DFT results

crystal, theory, remark, result, measured
F-43m InSb(111)A on P63/mmc MoTe2(0001), r²SCAN+rVV10 with HSE06 band edges, -, valence band lineup (InSb measured from MoTe2) 0.87 eV; conduction band lineup (InSb measured from MoTe2) -0.25 eV, -
cubic BP(110) with an orthorhombic Sb2S3(100) overlayer, r²SCAN+rVV10, -, work of interfacial separation 0.83 J m⁻²; closest atomic contact across the interface 1.90 Å; interface dipole Δ -0.33 eV, -
"cubic GaAs(100)/cubic AlAs(100) heterojunction, coincidence cell 2", hybrid DFT (HSE06), this method missed its lab check, conduction band lineup (GaAs measured from AlAs) -0.10 eV, "the interface of GaAs with AlAs: conduction band offset 0.29 eV (AlAs's edge is the higher, 300 K)"
Zr5Si3/CdZnTe2(001) interface, r²SCAN with HSE06 band edges, this method failed a lab check: a barrier's change between two contacts on one III–V crystal; this method failed a lab check: a barrier's change between two nitrides or other such compounds on Si or Ge, n-type barrier height 0.74 eV; p-type barrier height 0.74 eV, -
NiGa on ZnSe(001), DFT (r2SCAN), -, specific interface energy γ_i 0.96 J m⁻², -
cubic ZnS(110)/perovskite YScO3(100) heterojunction, r²SCAN+rVV10 with HSE06 band edges, -, valence band lineup (ZnS measured from YScO3) 1.69 eV; conduction band lineup (ZnS measured from YScO3) -1.21 eV, -
Hg0.125Cd0.875S0.5625Te0.4375/HgCdSe (37.5% Hg) interface on a (110) ZnTe substrate, HSE06 + SOC, -, conduction band lineup (Hg0.375Cd0.625Se measured from Hg0.125Cd0.875S0.5625Te0.4375) -0.510 eV; valence band lineup (Hg0.125Cd0.875S0.5625Te0.4375 measured from Hg0.375Cd0.625Se) 0.092 eV; calculated E_g(Hg0.125Cd0.875S0.5625Te0.4375) 1.118 eV; calculated E_g(Hg0.375Cd0.625Se) 0.700 eV, -
I-42d AgAlSe2(110) on I-42d MgGeP2(110), r²SCAN+rVV10 with HSE06 band edges, not checked against measurements, valence band lineup (AgAlSe2 measured from MgGeP2) -0.29 eV; conduction band lineup (AgAlSe2 measured from MgGeP2) -0.06 eV, -
Co(0001) coating on La2O3(0001) (A-type sesquioxide structure), r²SCAN+rVV10 with HSE06 band edges, -, n-type barrier height 1.88 eV, -
Ni(001) on CaF2(110) (fluorite structure), r²SCAN+rVV10, this method failed a lab check: a work of adhesion's change between two substrates, work of separation (WoS) 0.65 J m⁻²; work of adhesion (limited to the metal's work of cohesion) 0.65 J m⁻²; angle of contact 141 degrees, -
hexagonal YB2(10-11) with a cubic TiRu(100) overlayer, r²SCAN+rVV10, -, work of interfacial separation 3.99 J m⁻²; closest atomic contact across the interface 2.06 Å; work function difference (TiRu minus YB2) 0.56 eV, -
Er5Ga3/6H-SiC(000-1) interface, DFT (r2SCAN), -, specific interface energy γ_i 1.20 J m⁻², -
tetragonal LaCuOSe(101) with a monoclinic Pd7Se2(001) overlayer, r²SCAN+rVV10, -, closest atomic contact across the interface 2.15 Å; interface dipole Δ 0.69 eV, -
tetragonal LaCuOS(102)/cubic CdTe(110) heterojunction, r²SCAN+rVV10 with HSE06 band edges, -, valence band lineup (LaCuOS measured from CdTe) 0.39 eV; conduction band lineup (LaCuOS measured from CdTe) 1.95 eV, -
Cd(0001) on MgO(001) (rock salt structure), r²SCAN+rVV10, this method failed a lab check: a work of adhesion's change between two substrates, work of separation (WoS) 0.47 J m⁻²; work of adhesion (limited to the metal's work of cohesion) 0.47 J m⁻²; angle of contact 88 degrees, -
amorphous Al0.5Sc0.5O1.29N0.14 on GaN, r²SCAN with hybrid band edges, a learned potential made the glass, hole injection barrier 0.647 eV, -
PdCu3/4H-SiC(0001) interface, DFT (r2SCAN), -, specific interface energy γ_i 1.27 J m⁻², -
NaTa0.25Sb0.75O3/K0.5Ag0.5TaO3 interface on a (001) NaTa0.25Sb0.75O3 substrate, a dielectric-dependent hybrid + SOC, -, valence band lineup (NaTa0.25Sb0.75O3 measured from K0.5Ag0.5TaO3) -1.302 eV; calculated E_g(NaTa0.25Sb0.75O3) 4.698 eV; calculated E_g(K0.5Ag0.5TaO3) 3.259 eV, -
GaAsSb (75% Sb)/ZnTe interface on a (110) ZnTe substrate, HSE06 + SOC, -, valence band lineup (GaAs0.25Sb0.75 measured from ZnTe) 0.701 eV; calculated E_g(GaAs0.25Sb0.75) 0.311 eV; calculated E_g(ZnTe) 1.989 eV, -
trigonal Te(10-10) with a hexagonal Ti(10-10) overlayer, r²SCAN+rVV10, this method failed a lab check: work of separation, work of interfacial separation 3.17 J m⁻², -
CuTe/AlN(10-10) interface, r²SCAN with HSE06 band edges, this method failed its lab check, n-type barrier height 3.08 eV; p-type barrier height 2.52 eV, -
bcc Nb(100) with a tetragonal ZrO2(001) overlayer, r²SCAN+rVV10, an idealized interface; this method failed its lab check, relaxed-ion inverse interface capacitance -0.7 m²/F; excess equivalent oxide thickness Δt_eq with ions relaxed in the field -0.2 Å, -
cubic SrTe(100) with a hexagonal Zr5Ge3(10-10) overlayer, r²SCAN+rVV10, this method failed a lab check: work of separation, work of interfacial separation 1.33 J m⁻², -
Fd-3m Si(100) on I-42d CuAlTe2(001), r²SCAN+rVV10, -, closest atomic contact across the interface 2.32 Å, -